Crystal & Space group & System & Method & Remark & Result & measured \\
\hline
gallium orthovanadate (GaVO$_4$) & Cmcm & - & r2SCAN+D3(BJ) & - & energy of formation -2.34 eV/atom & - \\
ordered Cd$_{0.5}$Zn$_{0.5}$Te & I$\bar{4}$2d & - & r2SCAN & - & volume 31.7 Å³/atom & - \\
TiRu3 & Pm-3m & on the lattice of TiCo3 & r2SCAN & without LO-TO splitting & top optical phonon 359 cm-1 & - \\
Cd$_2$SnSiP$_4$ & I$\bar{4}$2m & - & HSE06 & doubtful & mean electron mass 0.13 m_e & - \\
Mg$_2$CdZnS$_4$ & P$\bar{4}$m2 & - & PBEsol & - & static permittivity 8.0 & - \\
Y3As2Bi & P-3m1 & - & PBEsol & without LO-TO splitting & top optical phonon 199 cm-1 & - \\
TiNiCu & Cmcm & - & PBEsol & - & volume 12.4 Å³/atom & - \\
Be5ZnO6 & P31m & - & TASK & - & calculated band gap 6.86 eV & - \\
Ga5P4Sb & I-4m2 & - & r2SCAN0 & - & calculated band gap 2.31 eV & - \\
zinc monoxide (ZnO) & R3m & ε_[0001] = +1.5%, uniaxial & TASK & - & calculated band gap 2.03 eV & unstrained ZnO (P63mc): band gap = 3.44 eV (0 K, direct) \\
KNa2Bi & Fm-3m & on the lattice of KNa2Sb & PBEsol & - & longitudinal speed of sound in a polycrystal 3.158 km/s; transverse speed of sound in a polycrystal 1.869 km/s; elastic Debye temperature 202.0 K & - \\
Ba$_3$FeBi$_2$O$_9$ & P$\bar{3}$m1 & - & HISS & - & density of states within about 0.4 eV of the Fermi level 0.058 states/eV per atom; spin polarisation near the Fermi level -37.46 %; largest spin moment on one atom 4.196 μB & - \\